Calculated properties

Within HSE06 hybrid DFT, a gallium vacancy near the interface of Al2SiO5 with the (0001) surface of GaN (in GaN, 1.5 Å from interface 2 (GaN (000-1), N face, against Al2SiO5), 4 N neighbours) (remark: one site in one model; not converged with the cell's size; this method missed its lab check) is found to have a transition level above valence band of GaN (-2/-3) of 2.98 eV, a transition level below conduction band of GaN (-2/-3) of 0.23 eV, a transition level above valence band of amorphous Al2SiO5 (-2/-3) of 3.93 eV and a transition level below conduction band of amorphous Al2SiO5 (-2/-3) of 1.79 eV.

Within TASK on r²SCAN geometries, SiGe (F-43m) with N on 0.926% of the Ge sites (2.2×10²⁰ cm⁻³) (ordered alloy, periodic array of neutral dopants, at the undoped r2SCAN lattice, site symmetry 3m, no spin-orbit coupling) (remark: not checked against measurements; one dopant per cell can't show mixed charge states) is found to have a number of free carriers per dopant in the host's bands of 0.00.

An In atom (bonded to 5 O at 2.07 to 2.19 Å) in amorphous In-Ga oxide (In:Ga = 1:1) (defect-free, quenched sample 7) was studied in HSE06 on r²SCAN geometries (remark: such values missed their lab check, which had only other elements; a learned potential made the glass), where its quadrupole coupling C_Q of ¹¹⁵In equals 136 MHz.

An O atom (bonded to 2 Ga and 1 Zn; 2.67 Å from the defect) (the lower in shift of 2 such) at an O vacancy (charge 0; the missing O was bonded to 3 Ga; nearest metals Ga at 1.6 Å, Ga at 1.7 Å, Ga at 2.4 Å, Zn at 3.0 Å and Zn at 3.4 Å) in non-crystalline Ga-Zn oxide of metal composition Ga:Zn = 1:1 was studied in r2SCAN meta-GGA (remark: not checked against measurements; a learned potential made the glass; with the core hole its sign may differ), where its initial-state O 1s binding-energy shift (relative to its element's mean in the defect-free film) equals 0.24 eV and its initial-state O 1s binding-energy shift (relative to the same atom without the defect) equals 0.05 eV.

Within r²SCAN-D4/SMD//B3LYP-D4, the aqueous cleavage of the Si-H bond of SiH3-H by F⁻ with NH4⁺ (1 M pre-complexed etchant, +3 explicit H2O, associative route) (remark: this method missed its lab check) is found to have a Gibbs energy of the reactant complex relative to the separated reactants (25 °C) of 25.3 kJ/mol, a Gibbs energy of the first transition state relative to the separated reactants (Si-F forms, 25 °C) of 63.7 kJ/mol, a Gibbs energy of the intermediate relative to the separated reactants (adduct, 25 °C) of 51.7 kJ/mol, a Gibbs energy of the second transition state relative to the separated reactants (Si-H breaks and H transfer, 25 °C) of 75.0 kJ/mol and a Gibbs energy of the product complex relative to the separated reactants (25 °C) of -27.4 kJ/mol.

Within rev-vdW-DF2, the band of the Mo-O stretch of O bonded to Hf and Mo (one mode per cell) at the reacting site after the step O-H* + O-MoO2Cl* → (O)2MoO2* + HCl (earlier: MoO2Cl2 binds at O-H and loses Cl as HCl) on hydroxylated monoclinic HfO2(001) slab carrying 7.6 bridging OH groups per square nanometer (slab model with a cell area of 1.1 nm²) (remark: such values missed their lab check in r2SCAN+rVV10; the product may have lower forms) is found to have a harmonic wavenumber of 806 cm-1.

Within LAK on r²SCAN geometries, an O atom (neighbours Ga at 1.84 Å (which has 3 O), In at 2.17 Å (6 O), In at 2.19 Å (6 O), Zn at 2.49 Å (5 O); 2.72 Å from the defect) at an O vacancy holding one H (charge 0; as H on metal; the missing O was bonded to 1 In, 1 Ga and 2 Zn; nearest metals Zn at 1.8 Å, Ga at 1.9 Å, Zn at 2.1 Å, In at 2.6 Å and Zn at 3.3 Å) in amorphous In-Ga-Zn oxide (In:Ga:Zn = 4:2:3) (remark: a learned potential made the glass; it may ionize in a larger cell; this form is never the stable one in HSE06) is found to have a net s spin on the atom (in its PAW sphere) of 0.008 electrons and a net p spin on the atom (in its PAW sphere) of 0.040 electrons.

substitutional Al on the Mo site next to S vacancy in freestanding 2H-MoS2 monolayer was studied in dielectric-dependent range-separated hybrid r²SCAN (remark: such values missed their lab check), where its transition level above valence band (+1/0) equals 0.52 eV, its transition level below conduction band (+1/0) equals 2.23 eV, its transition level relative to the vacuum level (+1/0) equals -6.14 eV, its transition level above valence band (0/-1) equals 1.46 eV, its transition level below conduction band (0/-1) equals 1.30 eV and its transition level relative to the vacuum level (0/-1) equals -5.20 eV.